DFT results

r²SCAN molecular dynamics gives the recoil ejection of H3O from the surface of SiO2 α-cristobalite (101) with 4.9 Q3 silanols per nm², subsequently modified by adding 2.5 HCl per nm² (kick along the outward normal to the group H3O as a whole, which has no covalent bonds to the surface and whose O lies 0.99 Å below the highest atom, 1.63 nm² cell at 0 K) (remark: not checked against measurements) an outward kinetic energy left to the OH2(ClH) once it has escaped (estimated after a recoil of 1.77 eV) of 0.09 eV, an outward kinetic energy left to the H2O once it has escaped (estimated after a recoil of 3.284 eV) of 1.47 eV, an outward kinetic energy left to the H2O once it has escaped (estimated after a recoil of 5.474 eV) of 3.58 eV and an outward kinetic energy left to the H2O once it has escaped (estimated after a recoil of 9.124 eV) of 7.09 eV.